DFT results

F11Hf2NaV (space group C2/m), Br replacing F (Br_F) (site 1 of 5), substitution level 1/22
functional: HSE06
energy of substitution: 3.95 eV

Ni3Ge4 (space group C2/m), (001) surface, 9.3 Å film
functional: HSE06
remark: doubtful: it includes the strain energy of another functional's geometry
γ_surf: 1.24 J m⁻²

Mg2NiSi (space group P63/mmc)
functional: r²SCAN+rVV10
calculated VBM–CBM gap: 0.00 eV

Ge11Sn (space group R3), neutral antisite Ge on the Sn sublattice (Ge_Sn), Sn-rich environment, 48 atoms per supercell
functional: BEEF-vdW
remark: doubtful: it includes the strain energy of another functional's geometry
defect formation enthalpy ΔH_f: -0.48 eV

Co4Ni (space group I4/m)
functional: PET-OMat-S (machine-learned potential)
stiffness matrix element C44: 139.2 GPa
Hill-averaged Poisson ratio: 0.263
v_L (polycrystal): 5.719 km s⁻¹
speed of sound (shear waves, polycrystal): 3.241 km s⁻¹
Debye temperature from elastic constants: 484.9 K

TaNiGa (space group P-62m), (10-10) surface, 10.9 Å film
functional: PBEsol
calculated VBM–CBM gap: 0.00 eV

Ti2NbSn (space group P4/mmm), Ta substituting for Ti, 1 in 16
functional: PBEsol
mean density of states in a window of roughly ±0.4 eV centred on E_F: 0.805 states/eV per atom

AgMg7Si4 (space group Cm), two widely spaced dopants
functional: PBEsol
mean density of states in a window of roughly ±0.4 eV centred on E_F: 0.278 states/eV per atom

Mn10FeCoNi8 (space group I4/m)
functional: EV93
mean density of states in a window of roughly ±0.4 eV centred on E_F: 0.613 states/eV per atom
spin polarization near E_F: -13.87 %
largest atomic spin magnetic moment: 3.596 μB

MnRh2Sb (space group I4/mmm)
functional: PBEsol
remark: without LO-TO splitting
top zone-centre optical mode: 214 1/cm

InGaTeS (space group Ima2)
functional: MACE-MPA-0 (machine-learned potential)
remark: doubtful: the cell and its end members may not have kept one structure
InGaTe2–InGaS2 mixing energy (I4/mcm endmembers as reference): 14.15 meV per atom

AlMg7 (space group I4/mmm)
functional: vdW-DF-cx
remark: doubtful
mean density of states in a window of roughly ±0.4 eV centred on E_F: 0.449 states/eV per atom